DFT results

r²SCAN+U gives FeIn₁₁Mo₁₂O₄₈ (Cmmm) a density of 6.25 g/cm3 and an E_hull (compound itself excluded from the hull) of 11 meV/atom.
r²SCAN+rVV10 gives hexagonal GaTe (nonmagnetic calculation) a density of 5.36 g/cm3 and an E_coh per atom of 3.16 eV atom⁻¹. In experiments on GaTe (monoclinic, C2/m), the density is 5.44 g/cm³.
optB86b-vdW gives TiW₂O₈ (C2/m) an E_f of -2.47 eV atom⁻¹.
r²SCAN+rVV10 gives Na2ZrTe3 (C2/m) a shear elastic modulus of 19 GPa and a Young's modulus of 48 GPa.
r2SCAN meta-GGA predicts that Ta₁₂Al (R3̄m) has a r²SCAN adsorption energy of H of -1.19 eV.
r2SCAN meta-GGA predicts that Ca₃AlAs₃ (Pnma) has a compression modulus of 50 GPa.
r2SCAN meta-GGA predicts that a neutral Mg vacancy in LiMg2Ag2 (Cmcm) (Mg-rich) has a defect formation enthalpy ΔHf of 0.76 eV.
the study of a defect (r²SCAN, against HSE06's band edges, with one trapped carrier's self-interaction removed) predicts that Na in an interstitial position in Ti₃W₂O₁₂ (Pbcn) has an E_form (mid-gap Fermi level, growth conditions favoring the defect) of -0.95 eV and an interstitial E_f at EF = Eg/2 (elemental chemical potential) of -3.64 eV.
r²SCAN+rVV10 predicts that the (111) surface plane of OsGa₃ (P4₂/mnm) has a vacuum work function of 4.42 eV.
r²SCAN+U+rVV10 predicts that the (101) surface plane of Ca₂Mo₃O₈ (P1̄) has a surface energy per unit area of 1.27 J m⁻².
r²SCAN+rVV10 predicts that the (11-21) surface of alpha-Zr (P63/mmc) has a vacuum work function of 3.43 eV. Experiment gives Zr (α, P63/mmc) a work function of 4.05 eV.
r2SCAN meta-GGA predicts that Hf₂InN (P6₃/mmc) has a minimum site-exchange energy of two unlike atoms of 3.48 eV.